Computed values

At the r2SCAN+rVV10 level, wurtzite Al0.67Sc0.33N with substitutional Ti (2.08% of cations) and substitutional C (2.08% of anions) (0 GPa, Al31Sc16TiCN47 quasirandom supercell, single configuration) shows a mass per unit volume of 3.405 g cm⁻³, an effective polar phonon frequency (⊥ c) of 614 cm^-1 and an effective frequency of polar phonons polarized along c of 485 cm^-1. According to GGA-PBEsol, randomly located oxygen interstitial defects (O_i) in NbSi2 in P6222 (5.8 for every 100 atomic sites of the perfect crystal) has a mass per unit volume of 5.63 g cm⁻³ and a volume dilatation referred to a perfect lattice of as many sites (uncertain by no less than 0.5 percentage points) of 3.4 %. According to r2SCAN+rVV10, yttrium-doped wurtzite AlN (50% of cation sites) (0 GPa, Al24Y24N48 quasirandom supercell, single configuration) has a mass per unit volume of 4.351 g cm⁻³, an effective polar phonon frequency (⊥ c) of 485 cm^-1 and an effective frequency of polar phonons polarized along c of 382 cm^-1. According to r2SCAN+rVV10, t-HfO2:La (P42/nmc) with 6.25% La on the cation sublattice and 1.56% charge-compensating V_O on the O sublattice (in-plane lattice fixed to the polar phase's (111) plane at -3% biaxial strain, most stable orientation of this phase, one Hf30La2O63 special quasirandom structure) (remark: the tetragonal cell is distorted, and is tetragonal only on average) has a mass per unit volume of 10.381 g cm⁻³ and an effective frequency of the polar lattice vibrations of 235 cm^-1. At the rev-vdW-DF2 level, solid Al2(OtBu)6 (molecular crystal, space group P-1, 1 formula unit per primitive cell, hypothetical packing copied from the In analogue, an ordered model of a disordered crystal) shows a volumetric mass density of 1.096 g cm⁻³ and a frequency of the lowest optical mode at the Γ point of 37 cm^-1. At the r2SCAN+rVV10 level, m-phase Hf0.25Zr0.75O2 (P21/c), uncompensated V_O site fraction 6.25% (0 GPa, Zr24Hf8O60 quasirandom supercell, single configuration) shows a mass per unit volume of 6.872 g cm⁻³ and an effective frequency of the polar lattice vibrations of 356 cm^-1. According to r2SCAN+rVV10, amorphous TiO2 (over 5 cells of 108 atoms) (remark: a learned potential made the glass) has a density of 3.84 g/cm³. According to GGA-PBEsol, a random distribution of Si on the Ti sublattice of TiN in Fm-3m (6% of Ti sites, equivalent to 2.9 per 100 total lattice sites) has a mass per unit volume of 5.45 g cm⁻³ and a volume dilatation referred to a perfect lattice of as many sites (uncertain by no less than 0.5 percentage points) of -0.8 %. According to GGA-PBEsol, vacancies created by randomly removing N atoms in Mo2N in I41/amd (9% of N sites, equivalent to 3.1 per 100 total lattice sites) (remark: the perfect host distorts too; even the perfect host changes shape in PBEsol, so it may not keep this structure) has a mass per unit volume of 9.70 g cm⁻³ and a volume dilatation referred to a perfect lattice of as many sites (uncertain by no less than 0.5 percentage points) of -1.8 %. At the r2SCAN+rVV10 level, Y,Nb-codoped polar orthorhombic HfO2 (Pca2₁) with 6.25% Y and 6.25% Nb on the cation sites ((001) film, in-plane biaxial strain 0%, a single quasi-random Hf28Y2Nb2O64 configuration) shows a mass per unit volume of 9.944 g cm⁻³ and an effective frequency of the polar lattice vibrations of 305 cm^-1. At the GGA-PBEsol level, randomly placed Al atoms on Ca sites in Al2Ca in Fd-3m (5.9 per 100 lattice sites, or 18% of the Ca sites) shows a mass per unit volume of 2.50 g cm⁻³ and a volume dilatation referred to a perfect lattice of as many sites (uncertain by no less than 0.5 percentage points) of -2.7 %. According to r2SCAN+rVV10, monoclinic (P21/c) HfO2 with Ti on 12.5% of the cation sites (clamped to the polar phase's (001) plane at -2% biaxial strain, in its own lowest orientation, one quasi-random Hf28Ti4O64 cell) has a mass per unit volume of 9.869 g cm⁻³ and an effective frequency of the polar lattice vibrations of 354 cm^-1. At the rev-vdW-DF2 level, solid Ti(dme)Cl4 (molecular crystal, space group I-42d, Z = 4 in the primitive cell) shows a volumetric mass density of 1.780 g cm⁻³, a lattice constant a of 9.448 Å and a lattice constant c of 23.394 Å. At the r2SCAN+rVV10 level, Gd,Ta-codoped polar orthorhombic Hf0.5Zr0.5O2 (Pca2₁) with 3.12% Gd and 3.12% Ta on the cation sites (0 GPa, Hf15Zr15GdTaO64 quasirandom supercell, single configuration) shows a mass per unit volume of 8.341 g cm⁻³ and an effective frequency of the polar lattice vibrations of 306 cm^-1. According to r2SCAN+rVV10, t-phase ZrO2 (space group P42/nmc) with 6.25 cation% Ce (0 GPa, Zr30Ce2O64 quasirandom supercell, single configuration) has a mass per unit volume of 6.172 g cm⁻³ and an effective frequency of the polar lattice vibrations of 213 cm^-1. According to r2SCAN+rVV10, t-ZrO2:Ga (P42/nmc) with 6.25% Ga on the cation sublattice and 1.56% charge-compensating V_O on the O sublattice (in-plane lattice fixed to the polar phase's (001) plane at -2% biaxial strain, most stable orientation of this phase, one Zr30Ga2O63 special quasirandom structure) has a mass per unit volume of 6.179 g cm⁻³ and an effective frequency of the polar lattice vibrations of 253 cm^-1. According to GGA-PBEsol, a random distribution of Al on the Ta sublattice of Ta in Im-3m (3.0 for every 100 atomic sites of the perfect crystal) has a mass per unit volume of 16.8 g cm⁻³ and a volume dilatation referred to a perfect lattice of as many sites (uncertain by no less than 0.5 percentage points) of -0.3 %. At the r2SCAN+rVV10 level, tetragonal (P42/nmc) HfO2 with Y on 12.5% of the cation sites, Ce on 6.25% of the cation sites and compensating vacancies on 3.12% of the O sites (stress-free, one quasi-random Hf26Y4Ce2O62 cell) (remark: the tetragonal cell is distorted, and is tetragonal only on average) shows a mass per unit volume of 9.599 g cm⁻³ and an effective frequency of the polar lattice vibrations of 202 cm^-1. According to GGA-PBEsol, amorphous solid Mo3Al (melted and then quenched) (remark: a learned potential made the glass) has a gravimetric density of 8.47 g cm⁻³ and a volume change from the Pm-3n crystal with as many atoms (uncertain by 0.5 points or more) of 4.4 %. At the r2SCAN+rVV10 level, wurtzite GaN with Sc on 8.33% of the cation sites ((0001) film at 0% biaxial strain, one quasi-random Ga44Sc4N48 cell) shows a mass per unit volume of 5.875 g cm⁻³, an effective polar phonon frequency (⊥ c) of 552 cm^-1 and an effective frequency of polar phonons polarized along c of 519 cm^-1. At the r2SCAN+rVV10 level, scandium-doped wurtzite GaN (33.3% of cation sites) ((0001) film, in-plane biaxial strain -1%, a single quasi-random Ga32Sc16N48 configuration) shows a mass per unit volume of 5.173 g cm⁻³, an effective polar phonon frequency (⊥ c) of 550 cm^-1 and an effective frequency of polar phonons polarized along c of 487 cm^-1. At the GGA-PBEsol level, site-exchange disorder in RhSi in Pnma (degree of long-range order η = 0.76, 1 for perfect order, 0 for a random alloy) (remark: the lattice partly rebuilt itself on relaxing; a cell changed shape, which a film might not allow) shows a mass per unit volume of 7.78 g cm⁻³ and a volume dilatation referred to a perfect lattice of as many sites (uncertain by no less than 0.5 percentage points) of 3.5 %. At the rev-vdW-DF2 level, solid Sn(tBu)2(OAc)2 (molecular crystal, space group P21/c, 4 formula units per primitive cell) shows a volumetric mass density of 1.585 g cm⁻³ and a lattice parameter along the unique axis of 15.342 Å. At the rev-vdW-DF2 level, solid Co(C7H10N2)2(C8H5F3NO)2 (C7H10N2 has SMILES CN(C)c1ccncc1, C8H5F3NO has SMILES [O-]C(=Cc1ccccn1)C(F)(F)F) (molecular solid crystallizing in P-1, primitive cell containing 1 formula unit) shows a volumetric mass density of 1.518 g cm⁻³ and a frequency of the lowest optical mode at the Γ point of 22 cm^-1.